DFT results

* Sc₂SnTe₄ (C2/m), at 300 K: r2SCAN+rVV10 grain-interior phonon thermal conductivity parallel to a at 100 nm grain size 0.82 W m-1 K-1, intragranular κ_lat along the b axis (grain size 100 nm) 1.4 W m-1 K-1, phonon thermal conductivity in the c direction inside one 100 nm grain 0.90 W m-1 K-1